Calculated properties

Calculations on Sr3CdTa8O24 (P-31m) with HSE06 hybrid DFT yield a theoretical E_g^dir of 5.58 eV, a theoretical E_g (with SOC) of 5.55 eV, a ρ of 7.22 g/cc and an E_compound − E_competing phases of 19 meV atom⁻¹.